Compound & Space group & Case & Functional & Remark & Computed direct band gap [eV] \\
\hline
ordered CdS0.5Te0.5 & Pmn2_1, no. 31 & (100) facet, d_slab = 8.7 Å & HSEsol & - & 2.323 \\
BaSb2Zn2 & Pnma, no. 62 & (010) facet, d_slab = 9.0 Å & DFT-r2SCAN & - & 1.016 \\
sodium monophosphide (NaP) & - & (001) thin film, approximately 10 Å thick & TASK & doubtful: the result may have an error that comes from the set-up or the analysis & 2.059 \\
Na2PtS2 & Immm, no. 71 & (010) facet, d_slab = 9.9 Å & DFT-HSE06 & - & 1.450 \\